HSE06 gives C on Si's site near the interface of nitrided SiO2 on 4H-SiC(11-20) (0.9 Å into the 4H-SiC from interface 2, at a site bonded to 1 C + 2 N + 1 O) (remark: one site in one model; one charge is only metastable; this method missed its lab check) a thermodynamic transition level ε(-1/-2) relative to the valence band maximum of amorphous SiO₂ of 6.42 eV and an EC − Et (-1/-2, a-SiO₂) of 1.05 eV.